{"compound": "half-Heusler MgPdSb", "method": "r²SCAN", "wavelength (dip in reflectance) [nm]": 560, "reflectance (dip in reflectance) [%]": 4}
{"compound": "La2Rh2Sb", "space_group": "Immm", "method": "r²SCAN", "wavelength (dip in reflectance) [nm]": 460, "reflectance (dip in reflectance) [%]": 45}
{"compound": "HfRhIn5", "space_group": "P4/mmm", "method": "r²SCAN", "wavelength (dip in reflectance) [nm]": 520, "reflectance (dip in reflectance) [%]": 51}
{"compound": "Th2PtP2", "space_group": "P63/mmc", "method": "r²SCAN", "wavelength (dip in reflectance) [nm]": 480, "reflectance (dip in reflectance) [%]": 31}
{"compound": "Y2ScTe", "space_group": "Amm2", "method": "r2SCAN+rVV10", "wavelength (dip in reflectance) [nm]": 420, "reflectance (dip in reflectance) [%]": 35}
{"compound": "LaRh3Zn2", "space_group": "P6/mmm", "method": "r²SCAN", "wavelength (dip in reflectance) [nm]": 400, "reflectance (dip in reflectance) [%]": 43}
{"compound": "MgAg4Ga", "space_group": "P4/mmm", "method": "r²SCAN", "wavelength (dip in reflectance) [nm]": 630, "reflectance (dip in reflectance) [%]": 71}
{"compound": "Mg2Rh2IrZn5", "space_group": "P4/mbm", "method": "r²SCAN", "wavelength (dip in reflectance) [nm]": 600, "reflectance (dip in reflectance) [%]": 41}
{"compound": "CaPdCuGe2", "space_group": "I-4m2", "method": "r²SCAN", "wavelength (dip in reflectance) [nm]": 500, "reflectance (dip in reflectance) [%]": 33}
{"compound": "BaZr2N3", "space_group": "Immm", "method": "r²SCAN", "wavelength (dip in reflectance) [nm]": 530, "reflectance (dip in reflectance) [%]": 17}
{"compound": "BaPd", "space_group": "Pnma", "method": "r²SCAN", "wavelength (dip in reflectance) [nm]": 420, "reflectance (dip in reflectance) [%]": 39}
{"compound": "Pd3In8Ga", "space_group": "Pm-3m", "method": "r²SCAN", "wavelength (dip in reflectance) [nm]": 720, "reflectance (dip in reflectance) [%]": 66}